DFT results

| formula | system | functional | germanium–hydrogen distance (centre to ligand) [angstrom] | Ge–N distance [angstrom] | θ(H–Ge–H) [degrees] | angle H-Ge-N [degrees] |
|---|---|---|---|---|---|---|
| gaseous GeH2(NH3) | name: amminedihydridogermanium | ωB97X-D3(BJ) | 1.593 | 2.178 | 92 | 87 |